DFT results

Formula, Space group, System, Method, Remark, Result
cubic perovskite CsHgF3, Pm-3m, "-3.6% biaxial strain in the (111) plane, other dimensions held", LDA (VWN), doubtful, directionally averaged hole effective mass (harmonic mean) 0.755 m_0
Be4SO3, Amm2, -, DFT-PBEsol, -, directionally averaged hole effective mass (harmonic mean) 0.503 m_0; Voigt–Reuss–Hill shear modulus 84.76 GPa; isotropic Young's modulus in the Voigt–Reuss–Hill (VRH) scheme 214.5 GPa; largest normal-mode wavenumber at the simulation cell's Brillouin-zone center 901.2 cm^-1; energy relative to the composition-weighted average of BeO and BeS in their P42/mnm forms 233.5 meV per atom; Voigt-Reuss-Hill Poisson ratio ν_VRH 0.265
Au2 Ga2 Se3 Te1, "C2, No. 5", -, SOGGA, doubtful: the gap is so narrow that the bands may be inverted, directionally averaged hole effective mass (harmonic mean) 0.089 m_0
Ge2 Hf1 O8 Si1, "C2/m, No. 12", -, DFT (r2SCAN), -, directionally averaged hole effective mass (harmonic mean) 1.610 m_0
Al3 In1 P1 Sb3, "R3m, No. 160", -, hybrid DFT (HSE06), -, directionally averaged hole effective mass (harmonic mean) 0.210 m_0
Al2CO (aluminum monoxycarbide), "R-3m, No. 166", -, mBJ, -, directionally averaged hole effective mass (harmonic mean) 0.700 m_0
S1 Sr3 Te2, "I4/mmm, No. 139", -, MVS, -, directionally averaged hole effective mass (harmonic mean) 0.433 m_0
In2 Li1 Sb1 Te2, "I-4m2, No. 119", -, LAK, -, directionally averaged hole effective mass (harmonic mean) 0.244 m_0
H6 Na2 Sn1, "Fm-3m, No. 225", -, MGGAC, -, directionally averaged hole effective mass (harmonic mean) 0.719 m_0
Al1 As4 In4 Sb1, "R3m, No. 160", -, r2SCAN+D4, doubtful: the gap is so narrow that the bands may be inverted, directionally averaged hole effective mass (harmonic mean) 0.069 m_0
Ir4Bi4SeS3, R3, -, DFT (r2SCAN), -, directionally averaged hole effective mass (harmonic mean) 0.397 m_0; largest normal-mode wavenumber at the simulation cell's Brillouin-zone center 321.4 cm^-1; energy relative to the composition-weighted average of IrBiSe and IrBiS in their P213 forms 7.641 meV per atom
Ba1 K2 O8 W2, "R-3m, No. 166", -, r2SCAN-L, doubtful, directionally averaged hole effective mass (harmonic mean) 3.990 m_0